Task: estimate the r2SCAN result for an O vacancy near the interface of GeO2 on Ge(110) (4.4 Å into the amorphous GeO2 from interface 1, at a site bonded to 2 Ge) (remark: one site in one model; one charge is only metastable; the same calculation in HSE06 missed its lab check).
Answer: ε(+2/+1) − E_VBM, Ge -0.12 eV, ε(+2/0) − E_VBM, Ge -0.71 eV and ε(+1/0) − E_VBM, Ge -1.30 eV